SevenNet-0 (machine-learned potential) gives Cd5S4Te [I-4m2] a formation energy of -0.60 eV/atom. DFT-PBEsol predicts that monoclinic Cd6S2TeSe3 [Cm] has a shear modulus (Hill average) of 15.66 GPa, a Young's modulus (Hill average) of 42.69 GPa, a highest zone-centre vibration of the computed cell of 268.5 cm⁻¹, an energy of mixing from Cd3STe2 and Cd3SSe2 in the P3m1 structure of 5.335 meV/atom, a Poisson's ratio (Hill average) of 0.363 and a longitudinal speed of sound in a polycrystal of 3.650 km/s. PET-MAD-S 1.6 (machine-learned potential) predicts that orthorhombic Cs2Pt3Te4 [Fmmm] has a volume of 34.6 Å³/atom. BEEF-vdW predicts that rhombohedral PbMoF6 [R-3] has a magnetic moment of 0.25 μB/atom. r2SCAN+D3(BJ) gives InSbS3 [C2/m] (-0.5% biaxial strain in the (100) plane) a lattice constant a of 19.00 Å, a lattice constant b of 3.964 Å, a lattice constant c of 6.431 Å, a density of 4.570 g/cm³, a mean distance to the nearest neighbour of 2.527 Å and a shortest distance from In to its first shell of neighbours of 2.534 Å. MS0 predicts that monoclinic KTlIn2F4 [Pm] has a hole mass (harmonic mean over directions) of 0.240 m_e. WC gives Pb6SiO8 [F-43m] an electron effective mass of 0.43 m_e. DFT-PBEsol gives tetragonal NiCo2Al3 [P4/mmm] a lattice constant a of 2.821 Å, a lattice constant c of 8.609 Å, a density of 6.242 g/cm³ and a mean distance to the nearest neighbour of 2.451 Å. DFT-PBEsol gives cubic SnPtGe [F-43m] an elastic Debye temperature of 159.5 K. DFT-HSE06 gives tetragonal InYSn2 [P4/mmm] a formation energy of -0.48 eV/atom. DFT-HSE06 predicts that monoclinic Al2ZnSnN4 [Pm] (in the unit cell of Sc2ZnSnN4) has a computed band gap of 1.71 eV. DFT-r2SCAN predicts that tetragonal BaMo2O4 [I4_1/amd] (in the unit cell of CaMo2O4) (remark: without LO-TO splitting) has a highest zone-center phonon of 702 cm-1.